{"compound": "rhombohedral WTiCSi", "space_group": "R3m", "system": "same cell size and shape as ZrWCSi", "method": "r²SCAN", "density of electronic states g(E) within roughly 0.2 eV on either side of the Fermi level [states/eV per atom]": 0.496, "mean Fermi speed [10⁵ m/s]": 3.489}
{"compound": "tetragonal Al₅RhZr", "space_group": "P4/mmm", "method": "PET-OMAD-S (machine-learned potential)", "compression modulus [GPa]": 110}
{"compound": "Pt5PbGe", "space_group": "P4/mmm", "method": "r²SCAN", "average volume per atom [Å^3/atom]": 16.9}
{"compound": "orthorhombic FeLuSi", "space_group": "Pnma", "method": "HSE06", "density of electronic states g(E) within roughly 0.4 eV on either side of the Fermi level [states/eV per atom]": 0.630}
{"compound": "Cd5S2SeTe2", "space_group": "Cm", "method": "BLYP+D3(BJ)", "ΔHf [eV per atom]": -0.53}
{"compound": "triclinic InScTeS₅", "space_group": "P1", "system": "same cell size and shape as InGaTeS₅", "method": "HSE06", "conduction-band effective mass [m_0]": 0.87}
{"compound": "trigonal VCrRbCl₆", "space_group": "P312", "method": "r²SCAN", "largest atomic spin magnetic moment [μ_B]": 3.120}
{"compound": "monoclinic Cu₅AgNi₂", "space_group": "C2/m", "system": "-2% (010) biaxial strain", "method": "r²SCAN", "net magnetic moment μ [μ_B/atom]": 0.09}
{"compound": "tetragonal Sc₄CAs₂", "space_group": "I4/mmm", "system": "same cell size and shape as Sc₄CSb₂", "method": "PET-OMat-S (machine-learned potential)", "stiffness matrix element C44 [GPa]": 28.89, "Poisson's ratio from the Hill-averaged bulk and shear moduli": 0.163, "aggregate compressional wave velocity VP [km s⁻¹]": 4.871, "polycrystalline transverse sound velocity [km s⁻¹]": 3.091, "Debye temperature (elastic) [K]": 366.2}
{"compound": "hexagonal GaZr₆P₂", "space_group": "P6̄2m", "system": "+3% (0001) biaxial strain", "method": "PET-OMat-S (machine-learned potential)", "ΔE vs. the undeformed cell [meV/atom]": 20.77, "average in-plane stress (tensile positive) [GPa]": 5.702}
{"compound": "Co₇Nb₆ mu phase", "method": "r²SCAN", "lattice constant a [angstrom]": 4.864, "c-axis lattice parameter [angstrom]": 26.38, "theoretical density [g/cc]": 8.938, "avg. NN distance rNN [angstrom]": 2.548, "distance from cobalt to the closest atom in its first coordination shell [angstrom]": 2.410, "distance from cobalt to the furthest atom in its first coordination sphere [angstrom]": 2.926}
{"compound": "ScYAl2O6", "space_group": "P-3m1", "method": "SevenNet-l3i5+D3(BJ) (machine-learned potential)", "average volume per atom [Å^3/atom]": 11.1}
{"compound": "C18H10Cl2O2S2", "space_group": "P-1", "method": "PET-MAD-S 1.6+D3(BJ) (machine-learned potential)", "remark": "without LO-TO splitting", "highest-frequency Γ mode without LO–TO splitting [cm^-1]": 3199}
{"compound": "monoclinic Cd₃Au₂Sc₂", "space_group": "C2/m", "method": "PBEsol", "remark": "doubtful: it relaxed to a cell whose proportions differ from the given one's by over 8%", "average volume per atom [Å^3/atom]": 20.0}
{"compound": "monoclinic SbAl₇P₂As₆", "space_group": "Pm", "method": "HSE06", "average volume per atom [Å^3/atom]": 23.0}
{"compound": "rhombohedral YMg₂PO₆", "space_group": "R3", "method": "SevenNet-l3i5 (machine-learned potential)", "remark": "without LO-TO splitting", "highest-frequency Γ mode without LO–TO splitting [cm^-1]": 744}
{"compound": "cubic HgIr₇", "space_group": "Fm3̄m", "method": "PBEsol", "589 nm reflectivity [%]": 76.21, "refractive index at 589 nm": 2.338, "589 nm extinction coefficient": 5.307, "refractive index at 193 nm": 1.181, "193 nm extinction coefficient": 1.805}
{"compound": "monoclinic Au₃Ba₆Sb₂As", "space_group": "C2/m", "system": "ordered C2/m structure", "method": "PET-OMat-S (machine-learned potential)", "Hill-averaged shear modulus GH [GPa]": 14.83, "Hill Young's modulus EH [GPa]": 38.40, "maximum zone-centre vibrational frequency of the computational cell [cm^-1]": 110.5, "energy relative to the ordered Immm structure [meV/atom]": 0.161, "Poisson's ratio from the Hill-averaged bulk and shear moduli": 0.295, "aggregate compressional wave velocity VP [km s⁻¹]": 2.727}
{"compound": "trigonal MoHfS₂Te₂", "space_group": "P3m1", "method": "vdW-DF", "remark": "doubtful: it includes the strain energy of another functional's geometry", "ΔHf [eV per atom]": -0.76}
{"compound": "MnCdS2", "space_group": "P-4m2", "system": "on the lattice of MnCoS2", "method": "r²SCAN", "density of electronic states g(E) within roughly 0.2 eV on either side of the Fermi level [states/eV per atom]": 0.148, "near-EF spin polarization [%]": -25.47, "largest atomic spin magnetic moment [μ_B]": 4.070}
{"compound": "VWCN", "space_group": "P3m1", "system": "-1.6% uniaxial strain along [1-100]", "method": "r²SCAN", "lattice constant a [angstrom]": 2.913, "c-axis lattice parameter [angstrom]": 10.38, "theoretical density [g/cc]": 11.27, "avg. NN distance rNN [angstrom]": 2.079, "distance from vanadium to the closest atom in its first coordination shell [angstrom]": 2.004, "distance from vanadium to the furthest atom in its first coordination sphere [angstrom]": 2.168}
{"compound": "YAlGeO5", "space_group": "Pbam", "system": "+4.5% biaxial strain in the (010) plane", "method": "PET-OMat-S (machine-learned potential)", "ΔE vs. the undeformed cell [meV/atom]": 37.41, "average in-plane stress (tensile positive) [GPa]": 11.04}
{"compound": "trigonal Zn₃Hg₃Se₅Te", "space_group": "P3m1", "method": "HLE16", "conduction-band effective mass [m_0]": 0.09}
{"compound": "HfSn2TiS8", "space_group": "C2/m", "method": "HSE12s", "theoretical direct band gap [eV]": 1.047}